DFT results

Compound  Functional  Result
Zn ZIF with Cl at position 2 and N at 4 and 5  Ours   (PBE-D3)  K (uniform strain) 10.2 GPa; static relative permittivity 2.07; density ρ 1.08 g/cc
CHA-SiO2 (4 CF2 bridges)  Ours   (rVV10)  K (uniform strain) 32.9 GPa; static relative permittivity 3.31; density ρ 1.84 g/cc
SiGeO4-LAU (1 S bridges)  r2SCAN-D4  K (uniform strain) 25.1 GPa
Be-ZIF with F at the 2-position and H at the 4- and 5-positions of the linker  Ours   (PBE-D4)  K (uniform strain) 8.44 GPa; static relative permittivity 2.06; density ρ 0.966 g/cc